First-principles data

According to ωB97X-D3(BJ), the post-reaction complex of the ligand exchange InF3 + SiCl(CH3)3 → InClF2 + SiF(CH3)3 in the gas phase (singlet) has a silicon–fluorine distance for the bond that the reaction forms of 1.69 Å and a Mayer bond order (MBO) of the Si–F bond created during the reaction of 0.77.